Computed values

| compound | system | functional | remark | O 1s BE shift (initial state only) vs. mean O BE of the defect-free film [eV] | O 1s BE shift (initial state only, same atom, defective minus pristine) [eV] |
|---|---|---|---|---|---|
| a-InGaZnO4 (cooling rate 270 K/ps) | O atom (bonded to 1 In, 1 Ga and 1 Zn; 2.97 Å from the defect) at an O vacancy holding one H (charge -1; as H on metal; the missing O was bonded to 1 In, 1 Ga and 2 Zn; nearest metals Ga at 1.7 Å, Zn at 1.9 Å, In at 2.1 Å, Zn at 2.2 Å and Zn at 3.4 Å) | r2SCAN | not checked against measurements; a learned potential made the glass; metals trap two of the electrons, and in HSE06 such forms are almost never as stable as charge +1; without the cell's charged background, about 0.2 eV higher per unit of positive charge; with the core hole its sign may differ | -0.02 | -0.25 |
| amorphous indium gallium zinc oxide with an atomic ratio of In:Ga:Zn = 2:1:2 | O atom (bonded to 2 In and 2 Zn; 3.26 Å from the defect) at an O vacancy holding one H (charge -1; as H on metal; the missing O was bonded to 2 In and 2 Zn; nearest metals In at 2.0 Å, Zn at 2.0 Å, In at 2.1 Å, Zn at 2.3 Å and Ga at 3.4 Å) | r2SCAN | not checked against measurements; a learned potential made the glass; it may ionize in a larger cell; metals trap two of the electrons, and in HSE06 such forms are almost never as stable as charge +1; without the cell's charged background, about 0.2 eV higher per unit of positive charge; with the core hole its sign may differ | 0.05 | -0.10 |
| Ga-Zn-O in the amorphous phase (Ga:Zn at. ratio 1:1) | O atom (neighbours Ga at 1.92 Å (which has 4 O), Ga at 1.94 Å (4 O), Ga at 2.02 Å (4 O), Zn at 2.05 Å (4 O); 3.96 Å from the defect) at an O vacancy (charge +2; the missing O was bonded to 2 Ga and 1 Zn; nearest metals Ga at 2.0 Å, Ga at 2.1 Å, Zn at 2.5 Å, Ga at 3.3 Å and Ga at 3.4 Å) | r2SCAN | not checked against measurements; a learned potential made the glass; without the cell's charged background, about 0.2 eV higher per unit of positive charge; with the core hole its sign may differ | 1.03 | 1.25 |
| amorphous In-Ga-Zn oxide (In:Ga:Zn = 1:4:1) | O atom (bonded to 1 In, 1 Ga and 1 Zn; 1.69 Å from the defect) at interstitial H (charge +1; as a hydroxyl; nearest metals Ga at 2.2 Å, Zn at 2.4 Å, Ga at 2.7 Å, In at 2.8 Å and In at 2.9 Å) | r2SCAN | not checked against measurements; a learned potential made the glass; without the cell's charged background, about 0.2 eV higher per unit of positive charge; with the core hole its sign may differ | 0.02 | 0.43 |
| amorphous Ga2O3 | O atom (bonded to 3 Ga; 2.26 Å from the defect) at interstitial H (charge +1; as a hydroxyl; nearest metals Ga at 2.4 Å, Ga at 2.4 Å, Ga at 2.5 Å, Ga at 2.5 Å and Ga at 2.6 Å) | r2SCAN | not checked against measurements; a learned potential made the glass; without the cell's charged background, about 0.2 eV higher per unit of positive charge; with the core hole its sign may differ | 0.05 | 0.17 |
| Ga-Zn-O in the amorphous phase (Ga:Zn at. ratio 5:1) | O atom (bonded to 3 Ga; 2.94 Å from the defect) at an O vacancy with two H 2.7 and 4.2 Å away (charge +2; as one H on metal and a hydroxyl; the missing O was bonded to 3 Ga; the metals nearest to the vacant site are Ga at 2.0 Å, Ga at 2.1 Å, Ga at 2.4 Å, Ga at 2.8 Å and Ga at 3.4 Å) | r2SCAN | not checked against measurements; a learned potential made the glass; without the cell's charged background, about 0.2 eV higher per unit of positive charge; with the core hole its sign may differ | -0.24 | -0.18 |
| amorphous In-Ga-Zn oxide (In:Ga:Zn = 10:1:1) | O atom (bonded to 4 In; 2.66 Å from the defect) (the lower in shift of 2 such) at an O vacancy with one H 3.1 Å away (charge -1; as H on metal; the missing O was bonded to 4 In; the metals nearest to the vacant site are In at 1.7 Å, In at 1.9 Å, In at 2.2 Å, In at 3.1 Å and In at 3.7 Å) | r2SCAN | not checked against measurements; a learned potential made the glass; it may ionize in a larger cell; metals trap two of the electrons, and in HSE06 such forms are almost never as stable as charge +1; without the cell's charged background, about 0.2 eV higher per unit of positive charge; with the core hole its sign may differ | 0.26 | -0.03 |
| amorphous In-Ga oxide (In:Ga = 1:2) | O atom (bonded to 2 In and 2 Ga; 3.41 Å from the defect) at an O vacancy (charge +2; the missing O was bonded to 1 In and 2 Ga; nearest metals Ga at 2.1 Å, Ga at 2.4 Å, Ga at 2.8 Å, In at 3.2 Å and Ga at 3.4 Å) | r2SCAN | not checked against measurements; a learned potential made the glass; includes a lasting rearrangement of the glass; without the cell's charged background, about 0.2 eV higher per unit of positive charge; with the core hole its sign may differ | 0.44 | 0.04 |